First-principles data

crystal & symmetry & system & theory & remark & result \\
\hline
wurtzite AlN & P63mc & In on Al's site next to a vacancy of Al, in the lowest form on its migration path & DFT (r2SCAN) & a rival form or path lies close; not checked against measurements & relaxation volume for q = -3, E$_{F}$ at the VBM 14.3 Å^3; defect relaxation volume in charge state -3 at E$_{F}$ = E$_{CBM}$ -6.0 Å^3 \\
TiSi$_{2}$ & Fddd & B interstitial, energetically preferred site, B with 4 Si and 2 Ti neighbors & DFT (r2SCAN) & rough, from a coarse k-mesh & Ω$_{rel}$ 4.4 Å^3 \\
HfSiO4 & I41/amd & Al on Si's site, in its lowest form at each charge & DD-r2SCAN & not checked against measurements & relaxation volume for q = -1, E$_{F}$ at the VBM 5.1 Å^3; defect relaxation volume in charge state -1 at E$_{F}$ = E$_{CBM}$ 1.2 Å^3; linear strain dependence of the formation energy under in-plane biaxial tension on (001), defect charge -1, Fermi level pinned at the valence band edge -40 meV/%; strain sensitivity of the charged-state formation energy at the VBM, q = -1, uniaxial tensile stress along [100], signed per unit tensile strain -19 meV/% \\
ZrSi$_{2}$ & Cmcm & off-center Ti_Si, 4c silicon site, first neighbor another silicon atom 2.39 Å away & DFT (r2SCAN) & - & defect relaxation volume (216-site supercell) 5.9 Å^3; shortest defect–Si distance 2.69 Å; off-centre displacement of the Ti defect atom from its site 0.85 Å; Bader charge on the Ti point-defect atom 0.90 e \\
A-type La$_{2}$O$_{3}$ & - & F on the O site adjacent to a La-site vacancy, lowest-energy configuration for each charge state & DD-r2SCAN & not checked against measurements & relaxation volume for q = -3, E$_{F}$ at the VBM 8.8 Å^3; defect relaxation volume in charge state -3 at E$_{F}$ = E$_{CBM}$ 7.3 Å^3 \\
monoclinic ZrO$_{2}$ & P2$_{1}$/c & C interstitial, lowest-energy configuration for each charge state & hybrid DFT (HSE06) & not checked against measurements & relaxation volume for q = +2, E$_{F}$ at the VBM 5.9 Å^3; defect relaxation volume in charge state +2 at E$_{F}$ = E$_{CBM}$ 4.7 Å^3; linear strain dependence of the formation energy under in-plane biaxial tension on (001), defect charge +2, Fermi level pinned at the valence band edge -104 meV/%; strain sensitivity of the charged-state formation energy at the VBM, q = +2, uniaxial tensile stress along [100], signed per unit tensile strain 7 meV/% \\
Cu & Fm$\bar{3}$m & F interstitial, energetically preferred site, F with 6 neighboring Cu & DFT (r2SCAN) & rough, from a coarse k-mesh & Ω$_{rel}$ 15.6 Å^3 \\
3C-SiC & - & Si-site vacancy, lowest-energy configuration for each charge state & DD-r2SCAN & not checked against measurements & relaxation volume for q = -1, E$_{F}$ at the VBM 2.5 Å^3; defect relaxation volume in charge state -1 at E$_{F}$ = E$_{CBM}$ 2.8 Å^3; linear strain dependence of the formation energy under in-plane biaxial tension on (001), defect charge -1, Fermi level pinned at the valence band edge -50 meV/%; strain sensitivity of the charged-state formation energy at the VBM, q = -1, uniaxial tensile stress along [110], signed per unit tensile strain -26 meV/% \\
MgO & - & Pt on the Mg site, lowest-energy configuration for each charge state & DD-r2SCAN & not checked against measurements & relaxation volume for q = +2, E$_{F}$ at the VBM 4.5 Å^3; defect relaxation volume in charge state +2 at E$_{F}$ = E$_{CBM}$ 25.2 Å^3; linear strain dependence of the formation energy under in-plane biaxial tension on (001), defect charge +2, Fermi level pinned at the valence band edge -71 meV/%; strain sensitivity of the charged-state formation energy at the VBM, q = +2, uniaxial tensile stress along [110], signed per unit tensile strain -33 meV/% \\
monoclinic Ga$_{2}$O$_{3}$ & - & Ge on the Ga site adjacent to the H interstitial, lowest-energy configuration for each charge state & DD-r2SCAN & not checked against measurements & relaxation volume in charge state 0 3.5 Å^3; rate of change of formation energy with (001) in-plane biaxial tensile strain at charge 0 -13 meV/%; strain derivative of the defect formation energy under uniaxial tension along [100], charge state 0 -42 meV/% \\
L12 Al$_{3}$Sc & Pm$\bar{3}$m & Ni on the Al site & RPBE & not checked against measurements & Ω$_{rel}$ -5.7 Å^3; lowest (most negative or least positive) strain derivative of the formation energy among defect orientations, (001) biaxial tension 29 meV/%; maximum dE_f/dε over defect orientations for biaxial tensile strain in the (001) plane 55 meV/%; strain derivative of the defect formation energy for uniaxial stress along [100] (tensile strain positive), minimum over defect orientations 12 meV/%; highest slope of formation energy vs. tensile strain among defect orientations, uniaxial stress along [100] 33 meV/% \\
wurtzite GaN & P63mc & interstitial N, in its lowest form at each charge & DD-r2SCAN & not checked against measurements & relaxation volume in charge state 0 11.8 Å^3; rate of change of formation energy with (001) in-plane biaxial tensile strain at charge 0 -288 meV/%; strain derivative of the defect formation energy for uniaxial stress along [100] (tensile strain positive), charge state 0, minimum over defect orientations -129 meV/%; dE_f/dε for uniaxial stress ∥ [100] (ε > 0 in tension, q = 0, max. over orientations) -32 meV/% \\
CoAl & Pm$\bar{3}$m & one C atom captured by the Al monovacancy, C coordinated by 4 Co and 1 Al & DFT (r2SCAN) & run without spin, though r2SCAN would give the crystal moments; rough, from a coarse k-mesh & Ω$_{rel}$ -1.1 Å^3 \\
CaF2-type CoSi$_{2}$ & - & Be on the Co site & RPBE & not checked against measurements & Ω$_{rel}$ -0.7 Å^3; rate of change of formation energy with (001) in-plane biaxial tensile strain 5 meV/%; strain coefficient of the formation energy for uniaxial stress along [100], tension positive 2 meV/% \\
baddeleyite-type HfO$_{2}$ & - & F on the O site adjacent to the F interstitial, lowest-energy configuration for each charge state & hybrid DFT (HSE06) & not checked against measurements & relaxation volume in charge state 0 0.7 Å^3; rate of change of formation energy with (001) in-plane biaxial tensile strain at charge 0 12 meV/%; strain derivative of the defect formation energy under uniaxial tension along [100], charge state 0 39 meV/% \\
GaP & - & Li on the Ga site, lowest-energy configuration for each charge state & DFT (r2SCAN) & not checked against measurements & relaxation volume for q = -2, E$_{F}$ at the VBM 0.1 Å^3; defect relaxation volume in charge state -2 at E$_{F}$ = E$_{CBM}$ 6.2 Å^3; linear strain dependence of the formation energy under in-plane biaxial tension on (001), defect charge -2, Fermi level pinned at the valence band edge 0 meV/%; strain sensitivity of the charged-state formation energy at the VBM, q = -2, uniaxial tensile stress along [110], signed per unit tensile strain 0 meV/% \\